Calculated properties

We ran r2SCAN on r2SCAN+rVV10 geometries on a C atom (bonded to 2 H, O and C; one of 4 alike) of intact adsorbed Hf(OEt)4 on α-cristobalite SiO2(101) with 4.9 single silanols per nm² (coverage 0.61 per nm²) (remark: at best metastable, as a reacted form is lower) and found that its Bader effective charge of carbon in the ground state is 0.49 e, its Q_Bader of C (final state, incl. core-hole charge) is -0.57 e, its Bader electrons gained by the adsorbate upon core-hole creation (overestimates the charge transfer) is 0.06 and its spread of initial-state C 1s binding-energy shifts over like sites (maximum minus minimum) is 0.09 eV.